Within GAM, BeSb₂ in P2₁/c (at 5 GPa) is found to have a reciprocal of the direction-averaged inverse hole effective mass of 0.238 mₑ.
Within TM, VNbWRu₃ in P4mm is found to have a mean density of states in a window of roughly ±0.2 eV centred on E_F of 0.943 states/eV per atom.